Simulation summary

DFT-PBEsol run on rhombohedral PtTe(101̄1) surface (R3̄m), 10.1 Å film finished: mean NN distance = 2.567 Å, slab thickness between the outermost nuclei = 10.60 Å, minimum interatomic distance = 2.558 Å
PET-MAD-S 1.6 (machine-learned potential) run on monoclinic HfMoAs₄(010) surface (Cm), 6.7 Å film finished: specific surface energy = 1.5 J/m^2
DFT-PBEsol run on monoclinic Ta₂TiVC₄ (C2/m) finished: near-Fermi-level density of states (DOS, window half-width ≈ 0.2 eV) = 0.413 states/eV per atom
PBE+D3(BJ) run on 3R-MoSSe (R3m), 2D sheet, 1 layer (remark: doubtful) finished: electron affinity χ = 4.3 eV
DFT-PBEsol run on tetragonal Al₂GaBAs₄ (P4̄2m) finished: harmonic average of the effective mass of holes over crystal directions = 0.180 mₑ, arithmetic mean of the Voigt and Reuss shear moduli = 49.57 GPa, VRH Young's modulus = 123.9 GPa, highest phonon frequency at q = 0 for the cell used in the calculation = 530.4 cm⁻¹, ΔH_mix relative to Al₃GaAs₄ (P4̄3m) and GaB₃As₄ (P4̄3m) = 66.32 meV per atom, Poisson's ratio (Voigt–Reuss–Hill average) = 0.250
DFT-r2SCAN run on TiTaC2 (P4/mmm), Nb substituting for Ta, 1 in 8 finished: cell length a = 3.118 Å, lattice parameter c = 4.401 Å, doped-site bond distance d_avg, averaged over the 6 nearest neighbours = 2.214 Å, ΔV_atom/V_atom = 0.069 %
PBE+D4 run on 4H hexagonal Ag(0001) surface, 7.0 Å film (remark: doubtful: the k-mesh, or the interpolation on it, may be too coarse) finished: near-Fermi-level density of states (DOS, window half-width ≈ 0.2 eV) = 0.303 states/eV per atom
DFT-PBEsol run on tetragonal ordered Sn₀.₈₇₅Si₀.₁₂₅ (I4̄2m) (remark: doubtful: it includes the strain energy of another functional's geometry) finished: ΔE_mix vs. I41/amd Sn and I41/amd Si = 53.49 meV per atom